Computed values

BaAg2AlF8 in P-1 by r2SCAN -> 4d-projected electron count per Ag site in the occupied bands 9.6, occupied Ag 4d band centre relative to the VBM -1.73 eV, 5p-projected electron count per Ba site in the occupied bands 5.9, occupied Ba 5p band centre relative to the VBM -10.61 eV, 3p-projected electron count per Al site in the occupied bands 0.5, occupied Al 3p band centre relative to the VBM -5.05 eV
RbAc2PaS6 in R3 by r2SCAN+rVV10 -> 5f-projected electron count per Pa site in the occupied bands 1.7, occupied Pa 5f band centre relative to the VBM -0.84 eV, 3p-projected electron count per S site in the occupied bands 4.6, occupied S 3p band centre relative to the VBM -1.29 eV
Cu2ZrSe3 in C2/m by r2SCAN -> 3d-projected electron count per Cu site in the occupied bands 9.7, occupied Cu 3d band centre relative to the VBM -2.40 eV, 4d-projected electron count per Zr site in the occupied bands 2.8, 4p-projected electron count per Se site in the occupied bands 4.7, occupied Se 4p band centre relative to the VBM -3.33 eV
La5Pd2Ge2 in Cmce by r2SCAN -> 4s-projected electron count per Ge site in the occupied bands 1.4, band center ε_4s − EF of occupied Ge states -7.92 eV, 4p-projected electron count per Ge site in the occupied bands 2.8, band center ε_4p − EF of occupied Ge states -1.80 eV
Ba5Ga5Ge in P-6m2 by r2SCAN -> 4s-projected electron count per Ge site in the occupied bands 1.7, band center ε_4s − EF of occupied Ge states -7.13 eV, 4p-projected electron count per Ge site in the occupied bands 4.2, band center ε_4p − EF of occupied Ge states -0.95 eV
K2CdSiO4 in Pca21 by r2SCAN -> 3p-projected electron count per K site in the occupied bands 6.0, occupied K 3p band centre relative to the VBM -12.03 eV, 4d-projected electron count per Cd site in the occupied bands 9.9, occupied Cd 4d band centre relative to the VBM -6.36 eV, 3p-projected electron count per Si site in the occupied bands 0.9, occupied Si 3p band centre relative to the VBM -3.15 eV
BaSr2Ga2Sn2 in Immm by r2SCAN -> 5p-projected electron count per Ba site in the occupied bands 6.0, band center ε_5p − EF of occupied Ba states -13.71 eV, 4s-projected electron count per Ga site in the occupied bands 1.2, band center ε_4s − EF of occupied Ga states -6.55 eV, 4p-projected electron count per Ga site in the occupied bands 2.6, band center ε_4p − EF of occupied Ga states -2.46 eV
Cs2SiOSe2 in C2/m by r2SCAN+rVV10 -> 5p-projected electron count per Cs site in the occupied bands 6.0, occupied Cs 5p band centre relative to the VBM -7.84 eV, 3p-projected electron count per Si site in the occupied bands 1.5, occupied Si 3p band centre relative to the VBM -5.00 eV, 2p-projected electron count per O site in the occupied bands 5.1, occupied O 2p band centre relative to the VBM -4.38 eV
Sr6Ge2ON in P21/c by r2SCAN+rVV10 -> 2p-projected electron count per N site in the occupied bands 4.9, band center ε_2p − EF of occupied N states -1.03 eV
La3Ga2Al9 in Immm by r2SCAN -> 4p-projected electron count per Ga site in the occupied bands 2.1, band center ε_4p − EF of occupied Ga states -3.57 eV, 3p-projected electron count per Al site in the occupied bands 2.0, band center ε_3p − EF of occupied Al states -3.24 eV
Cd2AlTaO6 in P21/c by r2SCAN -> 2p-projected electron count per O site in the occupied bands 5.1, occupied O 2p band centre relative to the VBM -2.40 eV
NiPtGa4 in P4/mmm by r2SCAN -> 4p-projected electron count per Ga site in the occupied bands 2.0, band center ε_4p − EF of occupied Ga states -3.94 eV
Cu2IrS4 in Imma by r2SCAN -> 3d-projected electron count per Cu site in the occupied bands 9.5, band center ε_3d − EF of occupied Cu states -2.99 eV, 5d-projected electron count per Ir site in the occupied bands 7.4, band center ε_5d − EF of occupied Ir states -3.29 eV, 3p-projected electron count per S site in the occupied bands 4.6, band center ε_3p − EF of occupied S states -3.90 eV
Ce2Ni3Os in R-3m by r2SCAN -> 5d-projected electron count per Os site in the occupied bands 7.0, band center ε_5d − EF of occupied Os states -2.65 eV
SrB2Se4 in P21/c by r2SCAN -> 2p-projected electron count per B site in the occupied bands 2.3, 4p-projected electron count per Se site in the occupied bands 4.5, occupied Se 4p band centre relative to the VBM -2.72 eV
Ru3RhAl4 in I4/mmm by r2SCAN -> 4d-projected electron count per Ru site in the occupied bands 7.6, band center ε_4d − EF of occupied Ru states -2.10 eV, 4d-projected electron count per Rh site in the occupied bands 8.5, band center ε_4d − EF of occupied Rh states -2.74 eV, 3p-projected electron count per Al site in the occupied bands 2.0, band center ε_3p − EF of occupied Al states -3.77 eV
TlLu2F7 in Cmmm by r2SCAN -> 6s-projected electron count per Tl site in the occupied bands 1.9, occupied Tl 6s band centre relative to the VBM -1.30 eV, 6p-projected electron count per Tl site in the occupied bands 0.3, occupied Tl 6p band centre relative to the VBM -2.57 eV, 5d-projected electron count per Lu site in the occupied bands 1.0, occupied Lu 5d band centre relative to the VBM -3.17 eV
Cu2WO5 in C2/m by r2SCAN -> 3d-projected electron count per Cu site in the occupied bands 9.2, occupied Cu 3d band centre relative to the VBM -2.13 eV, 5d-projected electron count per W site in the occupied bands 3.2, occupied W 5d band centre relative to the VBM -5.32 eV, 2p-projected electron count per O site in the occupied bands 4.9, occupied O 2p band centre relative to the VBM -3.94 eV
Ti5Cu2Ga5 in C2/m by r2SCAN -> 4p-projected electron count per Ga site in the occupied bands 2.6, band center ε_4p − EF of occupied Ga states -3.06 eV
Nb3Se5Cl7 in P21/m by r2SCAN+rVV10 -> 4d-projected electron count per Nb site in the occupied bands 3.8, 4p-projected electron count per Se site in the occupied bands 4.0, occupied Se 4p band centre relative to the VBM -3.18 eV, 3p-projected electron count per Cl site in the occupied bands 5.4, occupied Cl 3p band centre relative to the VBM -3.73 eV
La4NiGa in C2/c by r2SCAN -> 4s-projected electron count per Ga site in the occupied bands 1.2, band center ε_4s − EF of occupied Ga states -5.83 eV, 4p-projected electron count per Ga site in the occupied bands 2.1, band center ε_4p − EF of occupied Ga states -1.23 eV
Ba2FeGe2O7 in P-421m by r2SCAN+U -> 5p-projected electron count per Ba site in the occupied bands 5.9, occupied Ba 5p band centre relative to the VBM -12.30 eV, 3d-projected electron count per Fe site in the occupied bands 6.2, occupied Fe 3d band centre relative to the VBM -3.40 eV, 4s-projected electron count per Ge site in the occupied bands 0.5, occupied Ge 4s band centre relative to the VBM -8.60 eV
CoInGa2O6 in C2/c by r2SCAN+U -> 4s-projected electron count per Ga site in the occupied bands 0.5, occupied Ga 4s band centre relative to the VBM -5.59 eV, 4p-projected electron count per Ga site in the occupied bands 0.7, occupied Ga 4p band centre relative to the VBM -3.41 eV, 2p-projected electron count per O site in the occupied bands 5.0, occupied O 2p band centre relative to the VBM -2.41 eV
K3Cu2HP4O14 in P-1 by r2SCAN+U -> 3p-projected electron count per K site in the occupied bands 6.0, occupied K 3p band centre relative to the VBM -11.06 eV, 3d-projected electron count per Cu site in the occupied bands 9.2, occupied Cu 3d band centre relative to the VBM -2.96 eV, 1s-projected electron count per H site in the occupied bands 0.4, occupied H 1s band centre relative to the VBM -7.86 eV
CaY5In4 in P4/mmm by r2SCAN -> 4d-projected electron count per Y site in the occupied bands 2.1, band center ε_4d − EF of occupied Y states -1.71 eV, 5s-projected electron count per In site in the occupied bands 1.2, band center ε_5s − EF of occupied In states -5.90 eV, 5p-projected electron count per In site in the occupied bands 2.2, band center ε_5p − EF of occupied In states -2.20 eV
Rh2InP in Pmmn by r2SCAN -> 4d-projected electron count per Rh site in the occupied bands 8.2, band center ε_4d − EF of occupied Rh states -3.22 eV, 5s-projected electron count per In site in the occupied bands 1.2, band center ε_5s − EF of occupied In states -5.83 eV, 5p-projected electron count per In site in the occupied bands 1.9, band center ε_5p − EF of occupied In states -3.34 eV
Rb2CoO4 in Pnma by r2SCAN+U -> 4p-projected electron count per Rb site in the occupied bands 6.0, occupied Rb 4p band centre relative to the VBM -9.47 eV, 3d-projected electron count per Co site in the occupied bands 6.7, occupied Co 3d band centre relative to the VBM -5.25 eV, 2p-projected electron count per O site in the occupied bands 4.8, occupied O 2p band centre relative to the VBM -2.76 eV
La2Pt3Ga4Sn in P-4m2 by r2SCAN -> 5p-projected electron count per Sn site in the occupied bands 2.6, band center ε_5p − EF of occupied Sn states -3.82 eV
CdAlIO6 in P-31c by r2SCAN -> 4d-projected electron count per Cd site in the occupied bands 9.9, occupied Cd 4d band centre relative to the VBM -5.51 eV, 3p-projected electron count per Al site in the occupied bands 0.7, occupied Al 3p band centre relative to the VBM -3.89 eV, 5p-projected electron count per I site in the occupied bands 1.5, occupied I 5p band centre relative to the VBM -5.94 eV
K2NiZr2F12·6H2O in P21/c by r2SCAN+U -> 3p-projected electron count per K site in the occupied bands 6.0, occupied K 3p band centre relative to the VBM -10.50 eV, 3d-projected electron count per Ni site in the occupied bands 8.2, occupied Ni 3d band centre relative to the VBM -1.62 eV, 4d-projected electron count per Zr site in the occupied bands 1.5, occupied Zr 4d band centre relative to the VBM -4.06 eV
TbNiAl2 in Cmcm by r2SCAN -> 5d-projected electron count per Tb site in the occupied bands 2.2, band center ε_5d − EF of occupied Tb states -2.17 eV, 3d-projected electron count per Ni site in the occupied bands 8.9, band center ε_3d − EF of occupied Ni states -2.17 eV, 3p-projected electron count per Al site in the occupied bands 2.3, band center ε_3p − EF of occupied Al states -2.81 eV
CuGa2(SeO3)4 in P21/c by r2SCAN+U+rVV10 -> 4p-projected electron count per Se site in the occupied bands 2.1, occupied Se 4p band centre relative to the VBM -4.84 eV, 2p-projected electron count per O site in the occupied bands 4.9, occupied O 2p band centre relative to the VBM -2.93 eV